Relaxed structures from a DFT study of Cl on O's site in a stack of amorphous Ta2O5 between TiN(001) electrodes with 5.2 more O per nm²

They can include metastable forms and reference structures, such as a clean host or a free molecule. Learned potentials proposed many of the starting structures, and made any amorphous part.

A periodic cell (ClN65O111Ta40Ti65), relaxed in r2SCAN:
282
Lattice="10.79 0 0 0 10.79 0 -1.1909 1.031 29.9205" pbc="T T T"
Ti 9.661 1.343 0.034
Ti 7.139 2.9 0.048
Ti 10.457 7.902 0.011
Ti 0.619 3.781 0.084
Ti 6.362 7.144 0.076
Ti 1.348 10.427 0.104
N 5.078 2.521 0.246
N 2.625 4.205 0.201
N 0.107 5.875 0.242
N 4.238 6.724 0.241
N 8.417 7.504 0.234
N 7.573 0.869 0.285
N 0.982 1.722 0.28
N 9.234 3.334 0.294
N 6.784 4.997 0.277
N 1.806 8.377 0.272
N 5.952 9.205 0.262
N 10.077 10.01 0.284
N 3.426 0.084 0.368
Ti 5.516 0.467 0.373
N 5.518 0.471 2.314
N 9.673 1.3 2.314
Ti 0.962 1.725 2.337
Ti 5.06 2.584 2.342
N 7.168 2.952 2.3
Ti 9.251 3.387 2.328
N 0.542 3.797 2.278
Ti 2.624 4.203 2.304
N 4.684 4.625 2.283
Ti 6.769 5.034 2.303
N 8.837 5.442 2.308
Ti 0.117 5.869 2.298
N 2.193 6.278 2.292
Ti 4.25 6.687 2.286
N 6.344 7.097 2.277
Ti 8.425 7.508 2.315
N 10.496 7.931 2.286
Ti 1.805 8.34 2.313
N 3.857 8.767 2.314
N 8.008 9.591 2.3
Ti 10.084 10 2.328
N 1.355 10.424 2.294
Ti 7.635 0.88 2.364
N 3.026 2.14 2.356
Ti 5.927 9.142 2.355
Ti 3.398 10.849 2.373
Ti 5.525 0.459 4.394
Ti 9.665 1.3 4.445
N 0.951 1.715 4.437
N 5.103 2.548 4.437
N 9.254 3.376 4.439
Ti 0.536 3.802 4.431
N 2.616 4.209 4.414
Ti 4.684 4.627 4.429
N 6.762 5.036 4.446
Ti 8.838 5.452 4.436
N 0.118 5.863 4.419
N 4.273 6.688 4.427
Ti 6.352 7.102 4.419
N 8.418 7.516 4.439
N 1.779 8.35 4.421
N 5.935 9.171 4.445
Ti 8.011 9.586 4.44
N 10.078 10.013 4.44
Ti 1.362 10.421 4.426
N 7.598 0.877 4.451
Ti 3.032 2.138 4.499
Ti 7.175 2.962 4.492
Ti 2.192 6.276 4.457
Ti 10.487 7.926 4.452
Ti 3.856 8.755 4.46
N 3.44 10.838 4.458
Ti 0.921 1.688 6.534
Ti 5.122 2.557 6.547
Ti 2.626 4.225 6.526
Ti 0.082 5.86 6.532
Ti 4.314 6.662 6.543
Ti 1.782 8.361 6.518
Ti 10.083 10.028 6.541
Ti 3.451 10.826 6.539
N 5.524 0.463 6.558
Ti 7.607 0.848 6.559
N 9.666 1.304 6.608
N 3.031 2.126 6.594
N 7.187 2.965 6.591
Ti 9.261 3.4 6.564
N 0.54 3.794 6.57
N 4.701 4.615 6.581
Ti 6.766 5.066 6.576
N 8.827 5.455 6.571
N 2.197 6.278 6.585
N 6.345 7.102 6.587
Ti 8.385 7.504 6.581
N 10.485 7.939 6.581
N 3.859 8.751 6.572
Ti 5.941 9.168 6.553
N 8.012 9.588 6.589
N 1.365 10.423 6.571
N 7.599 0.849 8.602
N 0.979 1.704 8.579
Ti 3.04 2.131 8.573
N 5.11 2.527 8.631
Ti 7.182 2.981 8.595
N 9.27 3.416 8.619
N 2.633 4.192 8.57
N 0.107 5.869 8.606
N 4.278 6.657 8.642
N 8.395 7.514 8.632
N 1.765 8.34 8.565
N 5.921 9.178 8.572
N 10.084 10.047 8.641
N 3.448 10.854 8.607
N 6.761 5.035 8.748
Ti 2.208 6.254 8.735
Ti -0.255 7.954 8.699
Ti 3.829 8.714 8.716
Ti 0.531 3.825 8.772
Ti 5.514 0.43 8.936
Ti 9.741 1.298 8.919
Ti 8.01 9.617 8.905
Ti 1.363 10.435 8.914
Ti 4.649 4.558 9.034
Ti 6.294 7.131 9.039
Ti 8.842 5.523 9.122
O 3.655 8.815 10.53
O 0.678 3.738 10.571
O -0.301 7.992 10.564
O 2.219 6.131 10.65
O 7.773 9.57 10.714
O 1.637 10.457 10.678
O 5.269 10.97 10.682
O 10.176 1.444 10.76
O 4.355 4.216 10.794
O 6.176 7.508 10.797
Cl 7.552 2.386 10.915
O 8.982 5.822 10.895
O 3.281 1.699 11.29
Ta 3.457 10.448 11.418
Ta 0.253 2.542 11.999
Ta 9.838 7.251 12.079
Ta 6.694 8.869 12.145
Ta 3.943 3.118 12.382
Ta 2.185 5.728 12.406
O 9.58 3.417 12.728
O 2.021 3.729 12.69
O 4.777 9.544 12.696
O 5.786 2.958 12.753
O 0.355 6.052 12.832
O 8.15 7.842 12.809
Ta 7.606 3.495 13
O -0.104 8.758 13.005
O 2.886 7.3 13.055
O 0.834 1.131 13.157
O 2.56 10.034 13.192
O 7.071 10.493 13.204
O 4.093 5.047 13.334
O 7.111 5.227 13.425
O 5.625 7.596 13.646
Ta 0.639 10.16 13.975
O 3.811 2.049 14.085
Ta 3.78 8.627 14.149
O 9.526 10.795 14.143
O 7.822 2.373 14.422
Ta 5.537 5.84 14.502
Ta 7.851 11.226 14.756
O 1.705 8.54 14.956
O 5.598 4.022 15.415
O 4.184 6.919 15.493
O 4.231 9.787 15.574
Ta 4.567 2.464 15.716
O 7.281 9.633 15.734
O 5.979 1.032 15.764
O 9.72 7.93 15.813
O 6.998 6.352 15.883
O 0.526 10.506 15.873
O 3.066 3.542 16.204
O 0.975 5.84 16.224
Ta 0.826 7.671 16.486
Ta 7.979 8.045 16.538
O 8.879 1.002 16.574
O 0.547 2.731 16.605
Ta 5.324 10.329 17.127
Ta 0.074 1.062 17.154
Ta 1.734 4.318 17.307
O 5.716 8.434 17.268
O 4.143 1.379 17.385
O 2.519 8.034 17.36
O 7.608 3.305 17.504
O 5.294 5.461 17.609
Ta 4.124 7.019 17.586
Ta 7.1 5.126 17.75
O 8.417 6.529 17.9
O 2.865 5.598 18.038
O 8.51 8.987 18.042
O 6.715 11.145 18.246
O 1.535 11.27 18.224
Ta 8.061 1.649 18.349
O 0.105 7.798 18.289
O 4.057 10.108 18.65
O 9.879 1.285 18.811
O 2.445 2.989 18.766
O 0.41 4.43 18.76
Ta 3.074 1.128 19.175
O 4.527 7.561 19.307
Ta 9.338 7.765 19.418
O 7.033 5.107 19.57
O 7.947 2.395 20.103
O 7.378 7.945 20.179
Ta 1.14 3.645 20.309
Ta 3.584 8.86 20.35
O 4.624 1.318 20.361
O 9.199 6.288 20.522
O 2.478 10.444 20.671
O 1.837 1.863 20.769
O 9.617 9.078 20.817
O 2.348 4.835 20.958
O 7.028 10.627 21.141
O -0.509 3.459 21.242
Ta 7.191 6.29 21.214
O 2.674 7.501 21.167
O 5.311 5.988 21.395
O 4.774 9.292 21.652
Ta 8.461 3.087 21.829
Ta 8.04 9.237 21.859
Ta 5.592 0.882 21.989
Ta 3.54 5.916 22.175
O 7.882 4.777 22.271
O 6.65 2.307 22.359
Ta 2.018 11.532 22.454
O 7.41 7.605 22.659
O 3.938 1.449 22.925
O 3.956 4.339 23.139
O 0.36 11.051 23.066
O 1.79 5.937 23.231
O 9.12 2.168 23.331
O 1.761 2.443 23.341
O 8.737 10.119 23.338
O 4.172 7.292 23.396
O 2.796 9.982 23.465
O 5.782 10.421 23.555
Ta 4.402 9.137 23.792
Ta 3.31 2.956 24.355
Ta 9.659 11.482 24.412
Ta 1.367 5.897 24.978
O 0.438 7.617 25.003
O 5.148 3.042 25.253
O 2.432 4.255 25.362
O -0.271 5.033 25.444
O 0.271 1.357 25.566
O 4.58 8.751 25.628
O 2.998 1.461 25.67
O 8.322 1.219 25.767
O 7.854 4.256 25.841
O 5.48 5.918 25.944
O 9.552 9.986 25.862
O 2.638 6.873 26.028
Ta 6.073 4.174 26.335
O 1.316 9.824 26.3
O 9.2 7.198 26.413
Ta -0.081 8.559 26.525
Ta 9.144 5.411 26.72
Ta 4.327 7.176 26.736
Ta 1.664 11.659 26.818
Ta 8.789 11.182 27.417
O 1.886 2.509 28.028
O 0.786 7.606 28.032
O 5.842 3.716 28.103
O 3.702 5.846 28.121
O 7.62 5.977 28.052
O 9.364 9.237 28.146
O 7.075 10.693 28.099
O -0.069 11.447 28.13
O 8.554 2.182 28.189
O -0.643 4.818 28.172
O 5.061 8.13 28.185
O 2.725 10.527 28.171
Ti 1.856 3.052 29.703
Ti 7.615 6.375 29.763
Ti 1.01 7.389 29.795
Ti 2.689 9.91 29.81
Ti 3.482 5.645 29.859
Ti 6.789 10.644 29.902

A periodic cell (ClN65O111Ta40Ti65), relaxed in r2SCAN:
282
Lattice="10.79 0 0 0 10.79 0 -1.1909 1.031 29.9205" pbc="T T T"
Ti 9.666 1.331 0.034
Ti 7.144 2.887 0.05
Ti 10.462 7.891 0.004
Ti 0.619 3.768 0.075
Ti 6.365 7.135 0.058
Ti 1.351 10.414 0.104
N 5.082 2.509 0.234
N 2.63 4.194 0.192
N 0.112 5.864 0.233
N 4.243 6.713 0.234
N 8.418 7.492 0.229
N 7.576 0.855 0.283
N 0.982 1.71 0.277
N 9.239 3.323 0.282
N 6.787 4.989 0.263
N 1.808 8.363 0.267
N 5.956 9.192 0.263
N 10.079 9.996 0.282
N 3.428 0.07 0.366
Ti 5.518 0.455 0.368
N 5.521 0.456 2.309
N 9.677 1.285 2.306
Ti 0.964 1.713 2.333
N 3.029 2.126 2.347
Ti 5.065 2.571 2.333
N 7.172 2.938 2.286
Ti 9.254 3.375 2.318
N 0.547 3.784 2.269
Ti 2.626 4.192 2.291
N 4.688 4.613 2.272
Ti 6.771 5.027 2.289
N 8.841 5.43 2.298
Ti 0.123 5.855 2.291
N 2.197 6.265 2.285
Ti 4.252 6.672 2.277
N 6.347 7.084 2.279
Ti 8.43 7.496 2.314
N 10.499 7.917 2.282
Ti 1.808 8.323 2.311
N 3.861 8.753 2.313
N 8.011 9.577 2.301
Ti 10.088 9.986 2.324
N 1.358 10.409 2.292
Ti 7.64 0.862 2.361
Ti 5.93 9.127 2.353
Ti 3.4 10.833 2.368
Ti 5.527 0.446 4.389
Ti 9.672 1.281 4.434
N 0.954 1.698 4.436
N 5.105 2.533 4.426
N 9.259 3.36 4.426
Ti 0.54 3.785 4.419
N 2.618 4.193 4.408
Ti 4.684 4.607 4.414
N 6.765 5.018 4.422
Ti 8.848 5.437 4.424
N 0.123 5.848 4.416
N 4.273 6.673 4.417
Ti 6.353 7.086 4.442
N 8.424 7.501 4.433
N 1.783 8.334 4.423
N 5.939 9.159 4.445
Ti 8.016 9.572 4.445
N 10.081 9.996 4.444
Ti 1.364 10.403 4.425
N 7.602 0.862 4.45
Ti 3.033 2.12 4.491
Ti 7.18 2.951 4.473
Ti 2.195 6.26 4.452
Ti 10.494 7.913 4.451
Ti 3.858 8.743 4.46
N 3.442 10.822 4.452
Ti 0.919 1.667 6.535
Ti 5.122 2.538 6.528
Ti 2.629 4.207 6.524
N 4.697 4.594 6.548
N 8.837 5.435 6.55
Ti 0.093 5.838 6.534
Ti 4.288 6.638 6.534
Ti 1.785 8.345 6.527
Ti 3.452 10.805 6.536
N 5.53 0.452 6.553
Ti 7.618 0.838 6.555
N 9.668 1.282 6.593
N 3.03 2.107 6.588
N 7.194 2.941 6.561
Ti 9.277 3.374 6.555
N 0.548 3.773 6.561
Ti 6.768 5.033 6.553
N 2.196 6.26 6.588
N 6.348 7.086 6.604
Ti 8.415 7.492 6.565
N 10.493 7.924 6.586
N 3.863 8.735 6.575
Ti 5.943 9.179 6.558
N 8.014 9.575 6.606
Ti 10.081 10.017 6.559
N 1.367 10.405 6.574
N 0.983 1.678 8.593
Ti 3.039 2.103 8.562
N 5.109 2.521 8.617
Ti 7.184 2.959 8.573
N 9.293 3.38 8.573
N 2.636 4.166 8.579
N 6.75 5.033 8.642
N 0.108 5.848 8.607
N 4.267 6.626 8.626
N 8.412 7.485 8.632
N 1.787 8.324 8.584
N 5.927 9.17 8.572
N 3.451 10.835 8.589
N 7.607 0.856 8.666
Ti -0.265 7.946 8.718
Ti 3.856 8.712 8.732
N 10.078 10.029 8.655
Ti 0.535 3.787 8.794
Ti 2.217 6.242 8.754
Ti 6.314 7.011 8.766
Ti 7.965 9.592 8.937
Ti 1.389 10.409 8.94
Ti 5.524 0.457 8.954
Ti 9.719 1.271 8.978
Ti 4.628 4.509 9.092
Ti 8.886 5.504 9.139
O 0.581 3.698 10.583
O -0.255 8.026 10.582
O 3.81 8.833 10.567
O 2.228 6.088 10.672
O 6.161 7.188 10.73
O 1.725 10.396 10.694
O 5.257 11.077 10.685
O 10.078 1.422 10.779
O 4.338 4.156 10.833
O 7.618 9.478 10.776
Cl 7.482 3.244 10.856
O 9.094 5.869 10.879
O 3.24 1.659 11.357
Ta 3.52 10.455 11.489
Ta 0.249 2.488 12.046
Ta 6.562 8.437 11.97
Ta 9.884 7.25 12.092
Ta 2.217 5.711 12.442
Ta 3.92 3.081 12.458
O 1.944 3.704 12.691
O 8.134 7.723 12.765
O 5.001 9.548 12.762
O 5.682 2.819 12.919
O 9.588 3.219 12.893
O 0.39 6.078 12.88
O 2.931 7.304 13.047
O -0.121 8.814 13.023
O 0.909 1.041 13.102
O 7.499 1.106 13.148
O 2.683 9.991 13.242
Ta 7.618 3.059 13.281
O 4.027 4.982 13.373
O 7.04 4.959 13.489
O 5.584 7.428 13.601
Ta 0.701 10.123 14.03
O 3.633 2.008 14.178
Ta 3.88 8.559 14.191
O 9.659 10.882 14.267
Ta 5.651 5.68 14.509
Ta 8.014 0.604 14.899
O 1.726 8.484 14.941
O 8 2.665 15.021
O 7.49 9.55 15.196
O 5.53 3.967 15.515
O 4.203 6.924 15.553
O 4.217 9.738 15.637
O 5.951 0.987 15.793
Ta 4.473 2.423 15.756
O 9.744 7.901 15.779
O 6.996 6.362 15.856
O 0.574 10.405 15.98
O 3.015 3.589 16.234
O 0.933 5.801 16.26
Ta 0.768 7.67 16.458
Ta 7.918 8.157 16.452
O 8.907 0.947 16.712
O 0.553 2.626 16.654
O 6.035 8.677 17.196
Ta 5.283 10.398 17.178
Ta 0.096 0.958 17.262
Ta 1.606 4.254 17.289
O 4.054 1.424 17.416
O 2.462 8.031 17.376
O 7.691 3.356 17.624
O 5.315 5.446 17.638
Ta 3.941 6.851 17.552
Ta 7.126 5.178 17.772
O 8.368 6.648 17.883
O 8.568 9.12 17.896
O 2.781 5.524 18.133
O 0.076 7.839 18.278
O 6.681 11.275 18.278
O 1.529 11.189 18.35
Ta 8.079 1.707 18.474
O 4.063 10.161 18.694
O 2.373 2.954 18.789
O 0.338 4.39 18.782
O 9.9 1.297 18.911
O 4.581 7.644 19.109
Ta 3.065 1.142 19.252
Ta 9.291 7.874 19.355
O 7.074 5.173 19.592
O 7.329 8.04 20.14
O 7.96 2.46 20.215
Ta 1.115 3.624 20.33
Ta 3.65 8.813 20.313
O 4.622 1.45 20.387
O 9.189 6.424 20.506
O 9.532 9.222 20.743
O 1.791 1.828 20.819
O 2.606 10.44 20.757
O 2.348 4.788 20.958
O 2.708 7.436 21.058
O 6.959 10.755 21.073
Ta 7.197 6.387 21.199
O -0.507 3.528 21.311
O 5.314 6.028 21.364
O 4.858 9.093 21.629
Ta 7.967 9.354 21.801
Ta 8.475 3.195 21.917
Ta 5.609 1.027 22.013
Ta 3.551 5.893 22.151
O 7.905 4.903 22.302
O 6.66 2.429 22.465
Ta 2.042 11.518 22.506
O 7.383 7.716 22.632
O 3.945 1.474 22.953
O 3.97 4.324 23.123
O 0.393 11.02 23.131
O 1.781 5.934 23.201
O 8.703 10.232 23.271
O 9.157 2.254 23.397
O 1.766 2.438 23.378
O 4.124 7.25 23.398
O 2.878 9.965 23.48
O 5.805 10.449 23.453
Ta 4.478 9.097 23.728
Ta 3.308 2.981 24.384
Ta 9.655 11.513 24.419
Ta 1.386 5.938 24.954
O 0.443 7.639 24.981
O 5.155 3.032 25.257
O 2.461 4.306 25.375
O -0.236 5.054 25.435
O 0.257 1.38 25.594
O 4.734 8.706 25.56
O 2.991 1.479 25.682
O 8.301 1.211 25.77
O 7.881 4.248 25.83
O 9.547 9.988 25.841
O 5.494 5.888 25.942
O 2.665 6.939 25.998
Ta 6.099 4.154 26.334
O 1.312 9.833 26.294
O 9.209 7.198 26.395
Ta -0.084 8.568 26.514
Ta 9.166 5.409 26.705
Ta 4.357 7.181 26.704
Ta 1.658 11.665 26.826
Ta 8.786 11.174 27.416
O 1.883 2.509 28.035
O 7.637 5.973 28.039
O 0.787 7.603 28.016
O 5.857 3.704 28.1
O 3.71 5.848 28.098
O 9.364 9.232 28.135
O 7.074 10.682 28.098
O -0.069 11.435 28.134
O 8.557 2.17 28.187
O -0.634 4.808 28.162
O 5.048 8.145 28.169
O 2.729 10.521 28.167
Ti 1.859 3.046 29.711
Ti 3.489 5.637 29.831
Ti 7.622 6.363 29.752
Ti 1.01 7.378 29.779
Ti 2.691 9.898 29.803
Ti 6.792 10.632 29.901
